DFT results

Ni2Pd4Cu3 in I4/mmm, No. 139, element: Ni, hole: whole
functional: r²SCAN, with a whole hole
remark: may be 1 to 2 eV off in a magnet with no gap
Ni K-edge E_0 (first inflection, FCH): 8340.2 eV
position of the first Ni K-edge XANES peak (full core hole): 8358.6 eV
position of the most intense feature in the nickel K-edge spectrum calculated with a full 1s hole: 8358.6 eV